First-principles data

[HSE06] Mn2GaAl(AsO4)4 (P-1): theoretical minimum direct energy gap = 3.71 eV, theoretical density = 4.56 g/cc, decomposition energy (negative if stable) = 25 meV/atom
[r2SCAN] Sc2GaO4 (P21/c): theoretical minimum direct energy gap = 2.98 eV
[r2SCAN+U] Na2V2(PO4)(SO4)F3 (F222): theoretical minimum direct energy gap = 1.64 eV
[HSE06] Ca2SiO4 (calcium orthosilicate) (Pna21): theoretical minimum direct energy gap = 6.09 eV
[HSE06] HgGaTeSeBr (Cm): theoretical minimum direct energy gap = 2.16 eV, theoretical fundamental gap including spin–orbit effects = 2.02 eV
[r2SCAN+U] HfWO4 (Pmc21): theoretical minimum direct energy gap = 0.85 eV
[HSE06] Fe3ScO6 (R-3): theoretical minimum direct energy gap = 3.50 eV, theoretical density = 4.91 g/cc, decomposition energy (negative if stable) = 30 meV/atom
[HSE06] Fe3Sc5O12 (P31m): theoretical minimum direct energy gap = 3.07 eV
[r2SCAN+rVV10] SnMoO5 (P21/c): theoretical minimum direct energy gap = 2.14 eV
[HSE06] B8 iron monoxide: theoretical minimum direct energy gap = 1.17 eV
[r2SCANh] CdMn3S4 (P3m1): theoretical minimum direct energy gap = 3.06 eV, theoretical density = 3.70 g/cc, decomposition energy (negative if stable) = 9 meV/atom
[r2SCAN+rVV10] Hf3BN5 (P21/c): theoretical minimum direct energy gap = 2.65 eV
[r2SCAN+U] Na2Ni2(SO4)3 (C2/c): theoretical minimum direct energy gap = 4.41 eV
[HSE06+D3] Tl4In2Se5 (P21/c): theoretical minimum direct energy gap = 0.86 eV, theoretical fundamental gap including spin–orbit effects = 0.61 eV, theoretical density = 7.87 g/cc, decomposition energy (negative if stable) = 28 meV/atom
[r2SCAN+rVV10] CaMgO2 (calcium magnesium dioxide) (C2/m): theoretical minimum direct energy gap = 4.60 eV
[HSE06] BeSi(AsO4)2 (P-4): theoretical minimum direct energy gap = 6.31 eV
[r2SCAN+U] DyCrTeO6 (P-31c) (remark: 4f levels left out): theoretical minimum direct energy gap = 3.36 eV
[r2SCAN+rVV10] Zn2GaSbN4 (Pm): theoretical minimum direct energy gap = 0.64 eV
[HSE06] Sr2Hf3S8 (C2/m): theoretical minimum direct energy gap = 2.69 eV
[r2SCAN] Pd2HfO6 (Pbcn): theoretical minimum direct energy gap = 1.03 eV
[HSE06] Li3IrH6 (P-31m): theoretical minimum direct energy gap = 5.09 eV, theoretical fundamental gap including spin–orbit effects = 4.61 eV
[HSE06] NiW2O6 (P21/c): theoretical minimum direct energy gap = 1.98 eV, theoretical density = 8.90 g/cc
[r2SCAN] PdAl2O4 (C2/m): theoretical minimum direct energy gap = 0.90 eV
[r2SCAN] Zn2Ti3O8 (P21): theoretical minimum direct energy gap = 3.89 eV
[HSE06] MnScO3 (R3m): theoretical minimum direct energy gap = 2.84 eV
[HSE06] β-mercury(II) chromate: theoretical minimum direct energy gap = 2.73 eV, theoretical fundamental gap including spin–orbit effects = 2.69 eV
[r2SCAN+rVV10] ZnIn2SnSb4 (I-42m): theoretical minimum direct energy gap = 0.11 eV
[HSE06] post-perovskite CaPtO3: theoretical minimum direct energy gap = 3.24 eV, theoretical fundamental gap including spin–orbit effects = 3.16 eV
[r2SCAN+rVV10] Ga3SbAs2 (C2): theoretical minimum direct energy gap = 0.69 eV
[HSE06] LiInTh2N4 (Cmmm): theoretical minimum direct energy gap = 0.90 eV
[r2SCAN+rVV10] GeW2S6 (P-3m1): theoretical minimum direct energy gap = 1.57 eV
[r2SCAN+U] Cs2U2O7 (caesium diuranate) (C2/m): theoretical minimum direct energy gap = 2.16 eV